Simulation summary

CH<sub>3</sub>CH<sub>2</sub>CH<sub>3</sub>/TiN(100) with mixed N/Ti termination
functional: r²SCAN+rVV10//rev-vdW-DF2
remark: the same calculation in rev-vdW-DF2 missed its lab check
adsorption energy E<sub>ads</sub> (negative = bound): -0.43 eV
formation energy with CH<sub>4</sub>(g) and H<sub>2</sub>(g) as reference states: 1.08 eV